First-principles data

r2SCAN+U gives Ce2 O10 U3 in P-1 a total magnetic moment per atom of 0.4 Bohr magnetons per atom.

r2SCAN+U gives Ba1 F7 Ni1 Zn1 in P2_1/c a total magnetic moment per atom of 0.1 Bohr magnetons per atom.

r²SCAN predicts that CeGaSe2 in P21/m has a total magnetic moment per atom of 0.0 Bohr magnetons per atom.

r²SCAN predicts that Mn2 Ru1 in Fd-3m has a total magnetic moment per atom of 0.0 Bohr magnetons per atom.

r2SCAN+U predicts that orthorhombic perovskite BaPuO3 has a total magnetic moment per atom of 0.8 Bohr magnetons per atom.

r²SCAN gives Fe2 Zr13 in P-1 a total magnetic moment per atom of 0.0 Bohr magnetons per atom.

r2SCAN+U predicts that CsMgNpF6 in Imma has a total magnetic moment per atom of 0.0 Bohr magnetons per atom.

r²SCAN predicts that Y6Rh2Ge in Immm has a total magnetic moment per atom of 0.0 Bohr magnetons per atom.

r2SCAN+U predicts that Co3 O12 Sc1 Sr6 in P1 has a total magnetic moment per atom of 0.0 Bohr magnetons per atom.

r²SCAN predicts that Ca2 Co4 Ge3 P1 in P4mm has a total magnetic moment per atom of 0.1 Bohr magnetons per atom.

r²SCAN gives Ag2 Zn1 Zr3 in P4/mmm a total magnetic moment per atom of 0.2 Bohr magnetons per atom.

r²SCAN gives LaCoSiN in P4/nmm a total magnetic moment per atom of 0.0 Bohr magnetons per atom.

r²SCAN predicts that Sn1 Ti5 Zn2 in I4/mmm has a total magnetic moment per atom of 0.3 Bohr magnetons per atom.

r²SCAN predicts that Fe4 Ga1 Hf1 in F-43m has a total magnetic moment per atom of 1.3 Bohr magnetons per atom.

r²SCAN predicts that Y2CoSi in Amm2 has a total magnetic moment per atom of 0.2 Bohr magnetons per atom.

r2SCAN+rVV10 predicts that Al1 Ba2 Pd2 in R-3m has a total magnetic moment per atom of 0.2 Bohr magnetons per atom.